First-principles data

HSE06 run on V₅Ru₃ in P4/mmm, +0.75% biaxial strain in the (001) plane finished: DOS within ~0.2 eV of EF = 0.703 states/eV per atom, total energy per atom referenced to zero strain = 2.449 meV atom⁻¹, average in-plane stress (σxx + σyy)/2 (tensile > 0) = 4.121 GPa
r²SCAN run on V₄CuNi₃ in Fmm2, -0.75% biaxial strain in the (001) plane finished: DOS within ~0.2 eV of EF = 1.064 states/eV per atom, total energy per atom referenced to zero strain = 1.548 meV atom⁻¹, average in-plane stress (σxx + σyy)/2 (tensile > 0) = -2.786 GPa
WC run on MnCo₄Pd₄ in I4/mmm finished: DOS within ~0.2 eV of EF = 0.958 states/eV per atom, spin polarization near the Fermi level = -55.25 %, maximum local spin moment = 3.510 μ_B
optPBE-vdW run on MnGaAl₃ in Imma, +1.5% biaxial strain in the (001) plane, other dimensions held finished: DOS within ~0.2 eV of EF = 0.414 states/eV per atom, spin polarization near the Fermi level = 0.93 %, maximum local spin moment = 0.699 μ_B
r²SCAN run on Sb₂B₂P₃As in P3m1, on the lattice of Al2B2P3As finished: DOS within ~0.2 eV of EF = 0.309 states/eV per atom
LDA run on VPt₃Zn₂ in P4/mmm, +1.6% biaxial strain in the (001) plane finished: DOS within ~0.2 eV of EF = 0.547 states/eV per atom
LDA run on CrS in P6₃/mmc finished: DOS within ~0.2 eV of EF = 1.261 states/eV per atom, avg. Fermi velocity vF = 1.846 10⁵ m/s, maximum local spin moment = 1.321 μ_B, E_MAE (easy axis > 0) = 0.041 meV atom⁻¹, E_MCA/V (easy axis positive) = 0.533 MJ/m³, element-resolved orbital moment for the most magnetic element = -0.042 μ_B; vs measured: CrS (C2/c): ordered moment 3.4 μB (for Cr, 77 K)
MVS run on LuNb2Al4 in I4/mmm finished: DOS within ~0.2 eV of EF = 0.371 states/eV per atom
PBEsol+SOC run on HoFe3Zn2 in P6/mmm finished: DOS within ~0.2 eV of EF = 1.479 states/eV per atom, maximum local spin moment = 3.379 μ_B, largest absolute orbital contribution to an atom's magnetic moment = 4.001 μ_B
PBEsol run on BaHgPb in P6₃/mmc finished: DOS within ~0.2 eV of EF = 0.235 states/eV per atom
PBEsol run on Hf₂Ir₂Co₂InZn in P4̄m2 finished: DOS within ~0.2 eV of EF = 0.415 states/eV per atom, spin polarization near the Fermi level = -10.16 %, maximum local spin moment = 0.620 μ_B
PBEsol+D3(BJ) run on CdSnS in P3m1, +2.4% biaxial strain in the (0001) plane, other dimensions held finished: DOS within ~0.2 eV of EF = 0.318 states/eV per atom, avg. Fermi velocity vF = 6.566 10⁵ m/s